Calculated properties

Task: estimate the r2SCAN result for cubic Hf3NbRh12 (Im-3m) (at 8 GPa).
Answer: lattice constant a 7.726 Å, density 13.42 g/cm³, mean distance to the nearest neighbour 2.718 Å, shortest distance from Rh to its first shell of neighbours 2.714 Å, longest distance from Rh to its first shell of neighbours 2.748 Å and change in volume -2.943 %